Calculated properties

compound; space group; functional; result
GdSeAt; #59; r2SCAN+rVV10; mean spins with what they induce (Gd) 7 μB
Mo3Bi2O12; #14; r2SCAN meta-GGA; "mean Bader basin volume (Bi) 17.8 Å³; mean Bader basin volume (Mo) 9.6 Å³; mean Bader basin volume (O) 14.4 Å³"
Nb2NiRuSn2; I-42d; r2SCAN meta-GGA; "hole mass (in the ab plane) 0.47 m_e; hole mass (along c) 0.80 m_e"
Sn3Pt4MgLa2; #115; r2SCAN meta-GGA; "colour CIELAB (L*) 75; colour CIELAB (a*) -4; colour CIELAB (b*) 14; colour CIELAB (C*) 14"